Ag1 Ga1 Se2 (space group P-4m2) / r²SCAN / energy relative to the I-42d structure 35.36 meV/atom
Al1 Cu1 Se2 (space group P4_2/m) / r2SCAN+D3(BJ)-ATM / energy relative to the I-42d structure 142.7 meV/atom
orthorhombic SiS2 / PET-OMat-S+D3(BJ) (machine-learned potential) / energy relative to the I-42d structure -2.11 meV/atom
Hg2SSe (space group P-4m2) / r²SCAN / energy relative to the I-42d structure 3.07 meV/atom